| Compound | Symmetry | Theory | Remark | Alloy formation enthalpy from the P4/mmm parent compounds FeCo2AlC and FeCo2GaC [meV/atom] |
|---|---|---|---|---|
| Fe2Co4AlGaC2 | I4/mmm | r2SCAN+rVV10 | doubtful: the cell and its end members may not have kept one structure | 1.314 |